Computed values

DD-r²SCANH run on C₃BrN in P2₁/m, #11 finished: calculated smallest direct gap = 6.519 eV
GW (G0W0@r²SCAN) run on AlSiCN in P3m1, at 2 GPa finished: calculated smallest direct gap = 5.945 eV
evGW0@r²SCAN run on HgSc₂Se₂Te₂ in C2, #5 finished: calculated smallest direct gap = 2.663 eV
DFT-LDA run on Na₂HgSiSe₄ in I4̄2m, #121 finished: calculated smallest direct gap = 1.188 eV
hybrid DFT (HSE06) run on B2CO in I-42d finished: calculated smallest direct gap = 4.955 eV
hybrid DFT (HSE06) run on ordered AlP₀.₈As₀.₂ in Imm2, #44, under an applied pressure of 4 GPa finished: calculated smallest direct gap = 2.040 eV
B1WC run on ZrTiPt₂Si₂ in P4̄m2, #115, biaxially strained by -2.4% in the (100) plane, cell otherwise fixed finished: calculated smallest direct gap = 2.021 eV
hybrid DFT (HSE06) run on InAl₄As₂Sb₃ in Cm, #8, ε_[010] = -1%, uniaxial finished: calculated smallest direct gap = 1.526 eV, energy relative to the unstrained cell = 0.779 meV/atom, uniaxial stress, positive in tension = -0.911 GPa
r²SCANh run on Rb3ClI2 in P-3m1, on the lattice of Cs3ClI2 finished: calculated smallest direct gap = 4.636 eV
DD-r²SCANH run on AlInGaBAs₄ in Pm, #6, under an applied pressure of 6 GPa finished: calculated smallest direct gap = 1.127 eV
hybrid DFT (HSE06) run on beta-Ga2O3 in C2/m finished: calculated smallest direct gap = 4.180 eV; vs measured: smallest direct gap = 4.9 eV (β, ARPES)
DFT (r2SCAN) run on ScIn₂N₃ in P3m1, #156 finished: calculated smallest direct gap = 1.035 eV
M08-SO run on Al2BP2As in I-4m2, +1% uniaxial strain along [100] finished: calculated smallest direct gap = 3.808 eV
GAM run on Ti₂N₂O in Cmc2₁, #36 finished: calculated smallest direct gap = 2.094 eV
DFT-LDA run on Rb2MgCdAs2 in P-4m2 finished: calculated smallest direct gap = 0.570 eV
DFT-LDA run on Li₂Be₂PAs in P4mm, #99 finished: calculated smallest direct gap = 1.407 eV
hybrid DFT (HSE06) run on SrCu2SiS3Se in P1 finished: calculated smallest direct gap = 2.622 eV, hole mass (harmonic mean over directions) = 0.749 m_e, shear modulus (Hill average) = 18.88 GPa, Young's modulus (Hill average) = 49.01 GPa, Poisson's ratio (Hill average) = 0.298, longitudinal speed of sound in a polycrystal = 4.045 km/s
rSCAN run on ordered Mg₀.₇₅Zn₀.₂₅O in Pmm2, #25 finished: calculated smallest direct gap = 3.519 eV
hybrid DFT (HSE06) run on MgZn₃S₂Se₂ in Amm2, #38 finished: calculated smallest direct gap = 2.843 eV
r²SCAN+rVV10 run on rocksalt RaSe finished: calculated smallest direct gap = 2.594 eV
hybrid DFT (HSE06) run on CaIn₂PbBr₆ in R3, #146, ε_[0001] = +3%, uniaxial finished: calculated smallest direct gap = 3.917 eV
SCAN run on CdIn₂GeO₆ in R3̄, #148, lattice fixed to that of CdIn₂SiO₆ finished: calculated smallest direct gap = 1.792 eV
HLE17 run on ordered Cd₀.₆Mg₀.₄Se in R3m, #160, applied [11̄00]–[112̄0] shear of +1.2% finished: calculated smallest direct gap = 1.914 eV
hybrid DFT (HSE06) run on GaAl₂BAs₄ in P3m1, #156 finished: calculated smallest direct gap = 0.752 eV, hole mass (harmonic mean over directions) = 0.222 m_e
DD-r²SCANH run on CsYS₂ in P6₃/mmc, #194 finished: calculated smallest direct gap = 4.444 eV
hybrid DFT (HSE06) run on BeZn₄Se₄Te in Imm2, #44 finished: calculated smallest direct gap = 2.308 eV
hybrid DFT (HSE06) run on In₂Ga₅Sb₄As₃ in Cm, #8 finished: calculated smallest direct gap = 0.440 eV, hole mass (harmonic mean over directions) = 0.072 m_e
PBEsol+D3(BJ) run on Cd3Zn2STe4 in Cm, -2.4% biaxial strain in the (010) plane finished: calculated smallest direct gap = 0.716 eV
GLLB-SC run on GaAlAs2 in P3m1 finished: calculated smallest direct gap = 1.375 eV
hybrid DFT (HSE06) run on CdZn₃S₃Se in R3m, #160, applied [0001]–[112̄0] shear of +3% finished: calculated smallest direct gap = 2.312 eV, energy relative to the unstrained cell = 1.446 meV/atom, shear stress = 0.699 GPa
GW (G0W0@r²SCAN) run on ordered In₀.₇₅Al₀.₂₅As in R3m, #160 finished: calculated smallest direct gap = 0.875 eV
hybrid DFT (HSE06) run on Sr₂Cu₂SSeF₂ in P4mm, #99 finished: calculated smallest direct gap = 2.693 eV